Simulation summary

## gaseous triisopropoxyborane (B(OiPr)3), C atom (bonded to 3 H and C; one of 6 alike), isolated molecular species
r2SCAN+rVV10 results
r(C-H): 1.09 Å
bond distance R(C–C): 1.52 Å

## dried amorphous SiO$_{2}$ substrate with exposed, strained silicon sites and 1.4 × 10¹⁴ free OH groups per cm², C atom (in C6H16HfN2; bonded to 3 H and N; C-N 1.44 Å) of reacted Hf(NEtMe)4 (split into C6H16HfN2 (on O and Si) and 2 × C3H8N (on Si)), surface concentration Γ = 0.69 nm⁻²
r2SCAN ΔSCF on r2SCAN+rVV10 geometries results
remark: its lab check passed, but had no case like this; one small patch, and a learned potential made the glass; the surface is metastable, as it has a lower form; other products may be lower
C 1s core-level binding energy (CLBE, from the surface's pre-adsorption vacuum level, aligned to one measured peak): 291.27 eV

## zinc-blende GaAs in F-43m, P migration by the vacancy mechanism, path: the lowest for long-range travel, on As's site, paired with a vacancy of As, charge -1
DFT (r2SCAN) results
remark: this method missed its lab check
lowest eigenvalue of the saddle-point elastic dipole tensor relative to the orientation-averaged ground state (positive for lattice expansion): -5.6 eV
intermediate principal value of the saddle-point elastic dipole tensor relative to the orientation-averaged ground state (positive = expansive): 5.4 eV
max. principal value of the migration dipole tensor, transition state minus orientational average of the ground state (> 0 for expansion): 14.0 eV

## gaseous NCO, name: the neutral radical of the isocyanato ligand
ωB97M-V//ωB97X-D3(BJ) results
adiabatic ionisation potential (AIP): 11.67 eV
adiabatic electron affinity EA_ad: 3.48 eV

## adsorbed Ni(CO)$_{4}$ on Ni/Si-terminated NiSi(111)
rev-vdW-DF2 results
remark: some starts fell apart, so it may be short-lived
shortest adsorbate-surface Ni-Ni bond length: 2.53 Å
minimum bond length from adsorbed-species nickel to surface silicon: 2.65 Å
minimum bond length from adsorbed-species carbon to surface nickel: 1.91 Å
minimum bond length from adsorbed-species carbon to surface silicon: 1.92 Å
minimum bond length from adsorbed-species oxygen to surface silicon: 1.74 Å
d$_{max}$(Ni-C) within the adsorbate: 2.15 Å

## F-for-O substitution in amorphous In-Zn oxide with 1 In to every 3 Zn, fourfold oxygen site, Zn–O bonds of 1.96, 1.96, 2.00 and 2.05 Å before substitution, ε$_{F}$ at the CBM, ½F$_{2}$ and ½O$_{2}$ as references
DFT (r2SCAN) results
remark: a learned potential made the glass; not checked against measurements; one site in one model
formation energy at charge +1: -1.18 eV

## tetragonal copper dialuminide in No. 140, free-standing 1.87 nm thick (101) film, 30 atomic planes, both surfaces ending in Al 0.34 Å above the adjacent Cu plane as cut, current in the [1$\bar{1}$$\bar{1}$] direction at 300 K, from atomic-sphere projections
DFT (r2SCAN) results
ballistic conductance projected onto layer 7 from the top (Al), normalised to the total: 2.1 %
ballistic conductance projected onto layer 8 from the top (Cu), normalised to the total: 5.6 %
ballistic conductance projected onto layer 9 from the top (Al), normalised to the total: 2.4 %
ballistic conductance projected onto layer 10 from the top (Al), normalised to the total: 2.4 %
ballistic conductance projected onto layer 11 from the top (Cu), normalised to the total: 5.8 %
ballistic conductance projected onto layer 12 from the top (Al), normalised to the total: 2.1 %

## unsupported 6-cation-layer ZrO$_{2}$ (100) slab cleaved from the monoclinic P21/c phase, 1 O replaced by NH on each surface per 28 Å² cell
r2SCAN+rVV10 results
remark: the same calculation in HSE06 missed its lab check; sensitive to the arrangement of H; the k-mesh can miss a band edge
ionisation energy from the bulk band edge (mean of both faces): 6.34 eV

## Hacac adsorbed on Mo(111), Hacac: acetylacetone (enol)
r2SCAN+rVV10//rev-vdW-DF2 results
remark: the same calculation in rev-vdW-DF2 missed its lab check on binding energies
G$_{ads}$ (harmonic), 10 Pa, 200 °C: -1.46 eV
G$_{ads}$ (harmonic), 10 Pa, 300 °C: -1.15 eV
G$_{ads}$ (harmonic), 10 Pa, 400 °C: -0.85 eV

## interstitial oxygen in a stack of amorphous Al$_{2}$O$_{3}$ sandwiched between Mo(110) electrodes, separation of 2.1 Å from the electrode's top atomic plane facing interface 1, areal concentration 8.9×10¹³ cm⁻²
hybrid DFT (HSE06) results
remark: one site in one model; only its sign was checked against measurements
Δφ$_{bn}$ (positive if EWF rises): -0.06 eV

## bare (0001) face of ruthenium, H2O adsorbed on a full inhibitor layer of aniline (bound by aniline → C6H6N* + ½ H2; 1.9 per nm²), 1.57 nm² surface unit cell
rev-vdW-DF2//r2SCAN+rVV10 results
remark: r2SCAN+rVV10 missed its lab check on layers' densities and losses
adsorption energy for molecular (undissociated) adsorption, negative if favorable: -0.82 eV

## amorphous SrTiO3, reaction Sr-O + H2O → Sr-OH + H-O of one molecule with one Sr-O bond, at one 2.41 Å bond picked for a low product, with the attacked Sr bonded to 7 O, and the leaving O to 1 Ti and 3 Sr at angles of 98°, 112° and 116° to the bond
PBE0-D3(BJ) on r2SCAN+rVV10 geometries results
remark: a learned potential made the glass
computed E$_{g}$ (Γ point, unreacted cell without the molecule): 5.65 eV
computed E$_{g}$(Γ) of the cell in the reactant complex: 5.62 eV

## wurtzite gallium(III) nitride in No. 186, Li at the Ga position, charge 0, spin 1, about Cs symmetry, nucleus: Li with 4 N at 1.91 to 2.33 Å, part of the defect, 2.25 Å from the atom with the most spin
hybrid DFT (HSE06) results
⁷Li principal hyperfine coupling constant of smallest magnitude: -4.57 MHz
⁷Li A-tensor eigenvalue with the second-largest absolute value: -5.67 MHz
A(⁷Li) principal value (largest in magnitude): -9.58 MHz

## amorphous InGaZnO4 (cooled at 3 K/ps), In atom (bonded to 6 O at 2.09 to 2.29 Å) (the lower in coupling of 2 such), defect-free, quenched sample 8
LAK on r2SCAN geometries results
remark: such values missed their lab check, which had only other elements; a learned potential made the glass
¹¹⁵In NMR quadrupolar coupling parameter C_Q: -239 MHz

## Ni substituting for Al at the Σ5 (310)[001] symmetric tilt grain boundary in CsCl-type NiAl, most stable site, one antisite atom per 0.78 nm²
DFT (r2SCAN) results
r$_{min}$(Ni-Al), measured from the antisite atom: 2.34 Å
nearest-neighbour Ni-Ni distance of the antisite atom: 2.47 Å
Voronoi atomic volume of the antisite Ni atom: 12.5 Å³

## free pair of neutral iodine and tantalum atoms, lowest unrestricted SCF solution located
scalar-relativistic r2SCAN results
net number of unpaired electrons at 2.4 Å: 4

## a 4-atom Co cluster on monolayer h-BN, unreacted with the surface
r2SCAN+rVV10 results
remark: this method missed its lab check
energy of the heaped or upright form less the flat-lying form: -0.61 eV

## the reaction CHC* + O* → C2* + OH* on Co(0001)
optB88-vdW//rev-vdW-DF2 results
remark: not checked against measurements
reaction energy for separately adsorbed reactants and products: 0.78 eV

## aqueous-phase hydrolysis of the Si-N linkage by water in the Si(OH)$_{3}$-NHBH$_{2}$ cluster representing SiBN, neat H₂O, 3 added explicit H₂O, direct route other than the lowest-lying one located, no intermediate adduct
LC-ωPBE-D3(BJ)/SMD//B3LYP-D4 results
remark: this method missed its lab check; ωB97M-V's Si-N barriers are far below those from measured etch rates
maximum Gibbs energy rise from the reactants or any minimum to a later transition state at 25 °C: 111.4 kJ/mol

## silicon-I, vacancy–Ge defect pair (V$_\text{Si}$–Ge$_\text{Si}$), lowest-energy configuration for each charge state
DD-r2SCAN results
remark: the spin is unsure
(0/-) defect level above the top of the valence band: 0.77 eV
shift per unit pressure of the (0/-1) defect level measured from the valence band edge, E$_{T}$ − E$_{V}$: 7 meV/GPa
pressure coefficient of the (0/-1) transition level relative to the conduction band, as depth below the CBM: -24 meV/GPa

## W_5 cluster on the clean TaC(100) surface, lowest total energy among the structures sampled, no cluster-surface reaction
r2SCAN+rVV10 results
remark: this method missed its lab check; the program warned about an electronic state
binding energy per atom relative to isolated adatoms (positive = bound): 2.13 eV
binding energy of one atom to the rest of the adsorbed cluster, relative to an isolated adatom (positive if bound): 2.39 eV
per-atom energy with the bulk metal as zero: 1.94 eV
E$_{bind}$ per atom, free-atom reference (positive = stable): 6.41 eV
dissociation energy into adsorbed 3-atom and 2-atom clusters: 3.71 eV

## gaseous Ge(O)Me, name: methyloxogermanium
r2SCAN-D4//ωB97X-D3(BJ) results
remark: not checked against measurements
vertical ionisation energy (VIE): 9.03 eV
adiabatic ionisation potential (AIP): 8.13 eV
E(neutral) − E(anion) with both at the neutral equilibrium geometry: 1.64 eV
adiabatic electron affinity EA_ad: 1.91 eV
vertical detachment energy of the anion: 1.95 eV

## gas-phase DI process e⁻ + WO$_{2}$(NH$_{2}$) → 2e⁻ + WO$_{2}$⁺ + NH$_{2}$
B2GP-PLYP-D3(BJ)//ωB97X-D3(BJ) results
remark: not checked against measurements
thermochemical onset at 0 K: 13.24 eV

## CaF2 in Fm-3m, interstitial C
DD-RSH-CAM results
remark: a lower state may be missing; the host's gap may be too wide; this method missed its lab check
(2+/+) defect level above the top of the valence band: 6.77 eV
(2+/+) defect level below the bottom of the conduction band: 6.57 eV
(+/0) defect level above the top of the valence band: 7.50 eV
(+/0) defect level below the bottom of the conduction band: 5.84 eV
(2-/3-) defect level above the top of the valence band: 12.01 eV
(2-/3-) defect level below the bottom of the conduction band: 1.34 eV